Simulation summary

DFT-LDA gives the (11-20) surface of NiBiTe in #156 (16.0 Å slab) a density of states N(E) averaged over approximately E_F ± 0.2 eV of 0.483 states/eV per atom.

mBEEF gives the (100) surface of Ti2Ir in #139 (4.6 Å slab) a density of states N(E) averaged over approximately E_F ± 0.2 eV of 1.372 states/eV per atom.

TASK predicts that the (110) surface of SrMg2Y in P4/mmm (11.1 Å film) has a density of states N(E) averaged over approximately E_F ± 0.2 eV of 0.727 states/eV per atom.

HSE06 hybrid DFT predicts that a thin (100)-oriented layer of copper niobate (CuNb2O6) (around 11 Å in thickness, indices relative to the ordered structure's axes, outermost O exchanged for Se) has a density of states N(E) averaged over approximately E_F ± 0.2 eV of 0.099 states/eV per atom, a spin polarisation near the Fermi level of -14.47 % and a maximum local spin moment of 0.756 μ_B.

HSE06 hybrid DFT gives the (110) surface of Zr4CN3 in #123 (9.2 Å slab) a density of states N(E) averaged over approximately E_F ± 0.2 eV of 0.213 states/eV per atom.

HSE06 hybrid DFT predicts that a thin (100)-oriented layer of SrMg2PtGa (around 9 angstroms thick, outermost gallium swapped out for aluminum) has a density of states N(E) averaged over approximately E_F ± 0.2 eV of 0.436 states/eV per atom.

DFT (PBEsol) predicts that the (110) surface of ScHfZnIn in #99 (8.9 Å slab) has a density of states N(E) averaged over approximately E_F ± 0.2 eV of 0.960 states/eV per atom.

r2SCAN meta-GGA predicts that the (010) surface of Fe2Pt2Pd5 in #12 (7.6 Å slab) has a density of states N(E) averaged over approximately E_F ± 0.2 eV of 0.729 states/eV per atom, a spin polarisation near the Fermi level of -35.47 % and a maximum local spin moment of 3.579 μ_B.